wurtzite gallium arsenide (No. 186); revPBE; minimum optical phonon frequency ω<sub>min</sub> at the Γ point (imaginary modes negative): 61.42 cm-1
wurtzite cadmium sulfide; PET-MAD-S 1.6+D3(BJ) (machine-learned potential); minimum optical phonon frequency ω<sub>min</sub> at the Γ point (imaginary modes negative): 37.02 cm-1